DFT results

ZrSnS2Se2, sheet, -1% biaxial strain in its plane; PET-MAD-S 1.6 (machine-learned potential); energy relative to the unstrained cell 2.153 meV/atom; mean in-plane stress, positive in tension -0.853 N/m
wurtzite SZn [P6_3mc], under biaxial strain of +2% in the (0001) plane, other dimensions fixed; Stillinger-Weber (force field); energy relative to the unstrained cell 7.645 meV/atom; mean in-plane stress, positive in tension 2.993 GPa
GeSSe, two-dimensional crystal, in-plane εxx = εyy = +1.6%; r2SCAN; energy relative to the unstrained cell 6.072 meV/atom; mean in-plane stress, positive in tension 1.712 N/m
orthorhombic ordered NbW0.5Mo0.5S4 [Pmm2], ε_[100] = +2%, uniaxial; PBE+D3(BJ); energy relative to the unstrained cell 4.179 meV/atom; uniaxial stress, positive in tension 3.676 GPa
hexagonal tantalum nitride (Ta5N6) [P6_3/mcm], +1% (0001) biaxial strain; PET-MAD-S 1.6 (machine-learned potential); energy relative to the unstrained cell 3.344 meV/atom; mean in-plane stress, positive in tension 4.743 GPa
orthorhombic ordered CaMg1.75Zn0.25 [Amm2], +2% (001) biaxial strain; MACE-MPA-0 (machine-learned potential); energy relative to the unstrained cell 4.071 meV/atom; mean in-plane stress, positive in tension 1.162 GPa
orthorhombic ordered Ga0.75Al0.25P [Amm2], -1% (001) biaxial strain; GFN1-xTB (tight binding); energy relative to the unstrained cell 1.503 meV/atom; mean in-plane stress, positive in tension -1.097 GPa
K2NiF4-type F4MnRb2, -0.75% (001) biaxial strain; PET-OMat-S (machine-learned potential); energy relative to the unstrained cell 0.493 meV/atom; mean in-plane stress, positive in tension -0.574 GPa
chalcopyrite As2GeZn, -1.5% (110) biaxial strain; PBE+D3(BJ); energy relative to the unstrained cell 4.358 meV/atom; mean in-plane stress, positive in tension -2.071 GPa
orthorhombic ordered Zr0.25Ti0.75O2 [Cmmm], strained +1.5% in shear between [100] and [010]; SevenNet-l3i5 (machine-learned potential); energy relative to the unstrained cell 0.313 meV/atom; shear stress 0.593 GPa
ordered Hf0.5Zr0.5Se0.75S1.25, two-dimensional crystal, in-plane εxx = εyy = +1.5%; PET-OMAD-S (machine-learned potential); energy relative to the unstrained cell 4.223 meV/atom; mean in-plane stress, positive in tension 1.149 N/m
tetragonal ordered Ge0.75Si0.25 [P-4m2], uniaxial ε_[001] = +2%, ε⊥ = 0; r2SCAN; energy relative to the unstrained cell 4.016 meV/atom; uniaxial stress, positive in tension 2.687 GPa
rhombohedral iridium cobalt silicide (IrCo3Si4) [R3], ε_[0001] = +1%, uniaxial; PBE; energy relative to the unstrained cell 1.084 meV/atom; uniaxial stress, positive in tension 2.963 GPa
hexagonal SrAgBi intermetallic [P6_3/mmc], strained +1.12% in shear between [11-20] and [0001]; PET-MAD-S 1.6 (machine-learned potential); energy relative to the unstrained cell 0.274 meV/atom; shear stress 0.244 GPa
tetragonal ordered Ge0.9Si0.1 [I-4m2], strained +1.12% in shear between [001] and [110]; PET-OMAD-S (machine-learned potential); energy relative to the unstrained cell 0.460 meV/atom; shear stress 0.577 GPa
KLaRu2O6 [Amm2], +4.5% biaxial strain in the (001) plane; r²SCAN+rVV10; energy relative to the unstrained cell 51.67 meV/atom; mean in-plane stress, positive in tension 14.60 GPa